Calculated properties

compound  symmetry  case  measured  theory  remark  result
PbSe2Sn3Te2  I4/mmm, #139  -  -  SevenNet-l3i5 (machine-learned potential)  -  mean atomic volume 30.9 A^3/atom
LaPd2Ge2  I4/mmm  (100) surface, 4.3 Å film  -  r²SCAN  -  electronic DOS in a window of about ±0.2 eV centered on the Fermi energy 0.742 states/eV per atom
Li3SbTe4  P-43m, #215  Te_Sb[0], vs. pure elements, 32 atoms/cell  -  GGA-PBE  -  E_form 1.12 eV
CoNiSi4  P4/mmm, #123  -  -  revTPSS  -  electronic DOS in a window of about ±0.4 eV centered on the Fermi energy 0.197 states/eV per atom
AgBiS2  R-3m, #166  (11-20) surface, d_slab = 8.0 Å  -  GGA-PBE  -  conduction band minimum below the vacuum level 3.84 eV
O2Ti  Pnma, #62  (010) surface, d_slab = 3.7 Å  O2Ti (rutile, P42/mnm): mean surface energy = 2.2 J/m² (surface enthalpy)  GGA-PBE  -  surface energy 0.29 J m-2
fcc Ir  Fm-3m  neutral Ir vacancy, 36-atom cell  -  r²SCAN  -  electronic DOS in a window of about ±0.4 eV centered on the Fermi energy 0.954 states/eV per atom
F3MgN3Pt3  Pm, #6  -  -  GGA-PBE  -  mean nearest-neighbor distance dNN(Pt) 1.903 Å
CSi5  P-6m2, #187  Sb_Si (site 5 of 5), 1/30 substitution  -  AM05  doubtful: it includes the strain energy of another functional's geometry  substitutional energy 1.36 eV
CuSe2  Pnnm  (001) surface, 9.5 Å film  -  PBE+D3(BJ)  doubtful: it includes the strain energy of another functional's geometry  surface energy 0.68 J m-2
Ga3InN4  Cm, #8  -  -  GGA-PBEsol  -  mean atomic volume 12.3 A^3/atom
AlGaIn2N4  Pm, #6  In_Ga[0], simulation box of 32 atoms  -  GGA-PBEsol  -  average outward breathing displacement of the defect's nearest neighbours 0.164 Å; maximum displacement of a host atom from its unrelaxed position 0.172 Å